Computed values

cubic Co(331) surface (#225) by r²SCAN -> surface formation energy 2.72 J/m² [observed: Co (Fm-3m): mean surface energy = 1.95 J/m² (solid-vapour, near melting point)]